HfNb [Pm-3m] was studied in DFT (PBEsol), where its atomic volume equals 19.2 Å3/atom.

Within DFT (PBEsol), AlIn4P2Sb3 [R3m] is found to have an atomic volume of 30.2 Å3/atom.

Within MACE-MPA-0 (machine-learned potential), Hf4O10Sn [C2/m] is found to have an atomic volume of 11.0 Å3/atom.

Within MACE-MPA-0 (machine-learned potential), Bi2NiZn [P-3m1] is found to have an atomic volume of 22.4 Å3/atom.